Simulation summary

When cubic Ca3Mo2Si3O12 [#230] is calculated with r2SCAN+U, the shear modulus is 70 GPa and the Young's modulus is 181 GPa.
When monoclinic CeTh3O8 [#12] is calculated with r²SCAN, the shear modulus is 89 GPa and the Young's modulus is 231 GPa.
When cubic Y4CoAu3Pb4 [#215] is calculated with r²SCAN, the shear modulus is 38 GPa and the Young's modulus is 98 GPa.
When tetragonal NdFe2Si2 [#139] is calculated with r²SCAN, the shear modulus is 70 GPa and the Young's modulus is 176 GPa.
We ran r²SCAN on rhombohedral Ni6IrAl6Si2 [#160] and found that its shear modulus is 63 GPa and its Young's modulus is 169 GPa.
When orthorhombic In24GeBi22Te [#25] is calculated with r2SCAN+rVV10, the shear modulus is 17 GPa and the Young's modulus is 44 GPa.
When hexagonal Hf6RuSb2 [#189] is calculated with r²SCAN, the shear modulus is 66 GPa and the Young's modulus is 171 GPa.
We ran r²SCAN on ScHf6N9 [P-31m] and found that its shear modulus is 101 GPa and its Young's modulus is 253 GPa.
We ran r²SCAN on monoclinic ScTi5N4 [#12] and found that its shear modulus is 139 GPa and its Young's modulus is 338 GPa.
When SbO(SO4)F [P21/c] is calculated with r2SCAN+rVV10, the shear modulus is 28 GPa and the Young's modulus is 71 GPa.
When rhombohedral GeP2S6 [#146] is calculated with r2SCAN+rVV10, the shear modulus is 19 GPa and the Young's modulus is 46 GPa.
We ran r2SCAN+rVV10 on rhombohedral TlLaO2 [#166] and found that its shear modulus is 34 GPa and its Young's modulus is 89 GPa.
We ran r²SCAN on ThNi3 [P63/mmc] and found that its shear modulus is 36.5 GPa and its Young's modulus is 100 GPa.
We ran r2SCAN+rVV10 on tetragonal KLiAgAsS4 [#82] and found that its shear modulus is 16 GPa and its Young's modulus is 42 GPa.
We ran r²SCAN on tetragonal TaNiB2 [#141] and found that its shear modulus is 204 GPa and its Young's modulus is 502 GPa.
We ran r2SCAN+rVV10 on SiNF [R3m] and found that its shear modulus is 48 GPa and its Young's modulus is 122 GPa.